At the GGA-PBEsol level, Ca$_{3}$Pd$_{2}$(0001) (R$\bar{3}$, No. 148) shows a work function of 2.8 eV.

At the r²SCAN level, Ta$_{2}$NbRe(210) (Fm$\bar{3}$m, No. 225) shows a work function of 4.1 eV.

According to r²SCAN, the (311) surface of Ti4C3 (C2/m) has a work function of 3.5 eV.

At the r²SCAN level, La$_{2}$Au(112) (Pnma, No. 62) shows a work function of 3.0 eV.

According to r2SCAN+rVV10, Hf$_{4}$SnC$_{3}$(10$\bar{1}$2) (P6$_{3}$/mmc, No. 194) has a work function of 3.7 eV.

According to r²SCAN, the (321) surface of Nb3Mo (Pm-3n) has a work function of 3.8 eV.

At the r²SCAN level, Laves phase Ti$_{2}$Ni$_{3}$Si(21$\bar{3}$0) shows a work function of 4.2 eV.

According to r2SCAN+rVV10, Sc$_{5}$CN$_{4}$(001) (I4/m, No. 87) has a work function of 4.2 eV.

According to r²SCAN, Pd$_{15}$PtBi$_{4}$(113) (P4/mmm, No. 123) has a work function of 4.6 eV.

At the r²SCAN level, La$_{3}$Ga(311) (Pm$\bar{3}$m, No. 221) shows a work function of 2.8 eV.

According to r2SCAN+rVV10, ScIn(110) (P4/mmm, No. 123) has a work function of 3.9 eV.

According to r²SCAN, the (11-20) surface of Chevrel phase InMo6Se8 (R-3) has a work function of 5.3 eV.

At the r²SCAN level, B2 CoAl(110) shows a work function of 5.0 eV.

At the r2SCAN+rVV10 level, Zr$_{2}$CSe MAX phase(10$\bar{1}$2) (P6$_{3}$/mmc, No. 194) shows a work function of 3.3 eV.

At the r²SCAN level, Ce$_{3}$Rh$_{4}$Si$_{4}$(103) (Immm, No. 71) shows a work function of 3.2 eV.

According to r²SCAN, Sc$_{5}$As$_{4}$S(010) (Immm, No. 71) has a work function of 3.7 eV.

According to r²SCAN, Ta$_{4}$W$_{2}$Mo$_{3}$(110) (I4/mmm, No. 139) has a work function of 4.7 eV.

At the r²SCAN level, the (041) surface of U2Ru5In (Pbam) shows a work function of 4.0 eV.

According to r²SCAN, the (111) surface of Pd6Si (Cmcm) has a work function of 4.9 eV.

At the r²SCAN level, the (10-10) surface of Ba3SnN (P63/mmc) shows a work function of 2.7 eV.

According to r²SCAN, ScSnO(101) (P4/nmm, No. 129) has a work function of 4.1 eV.

At the r²SCAN level, Y$_{2}$Pt$_{3}$Cu(10$\bar{1}$1) (P6$_{3}$/mmc, No. 194) shows a work function of 3.3 eV.

At the r²SCAN level, the (112) surface of Th2Al (I4/mcm) shows a work function of 3.3 eV.

At the r²SCAN level, Ni$_{8}$ZnSi$_{2}$(031) (Immm, No. 71) (no spin) shows a work function of 4.8 eV.